Calculated properties

crystal  space group  case  theory  result
Na2CsNbO4  I-42m, no. 121  (001) biaxial strain, ε = -3%  r2SCAN+D3(BJ)  E_strain 10.11 meV per atom; mean in-plane stress σ∥ (positive = tensile) -3.089 GPa
AuSbSn  F-43m, no. 216  -  PET-OMAD-S (machine-learned potential)  E_f -0.06 eV/atom